First-principles data

We ran r2SCAN with semicore states on an O atom (bonded to 1 In and 3 Zn at 1.97 to 2.10 Å) in amorphous mixed oxide of indium, gallium and zinc in the atomic proportions 1:1:4 (sample 3, generated by quenching, no defect introduced) (remark: such values missed their lab check; a learned potential made the glass) and found that its electric quadrupole coupling constant C_Q of the O-17 nucleus is -2.95 MHz.
When an O atom (bonded to 3 In and 1 Zn; 3.54 Å from the defect) at interstitial H (charge -1; as a hydroxyl; nearest metals Zn at 2.4 Å, Zn at 2.4 Å, Ga at 2.5 Å, Zn at 2.6 Å and Ga at 2.8 Å) in amorphous mixed oxide of indium, gallium and zinc in the atomic proportions 4:2:3 is calculated with HSE06 on r2SCAN geometries (remark: such values missed their lab check; a learned potential made the glass; it may ionize in a larger cell; metals trap two of the electrons, and in HSE06 such forms are almost never as stable as charge +1), the electric quadrupole coupling constant C_Q of the O-17 nucleus is -1.34 MHz.